crystal; symmetry; functional; lightness (L*); CIELAB red-green coordinate a*; colour coordinate b*; C*
Ag₅Te₆; C2/m; r2SCAN+rVV10; 91; -7; 27; 28
CuPt₄Y; F4̄3m; r2SCAN; 81; 0.00; -4; 4